Simulation summary

With DFT-PBEsol, we obtain for Nb2Ti2CN3 (space group #139) a calculated band gap of 0.00 eV.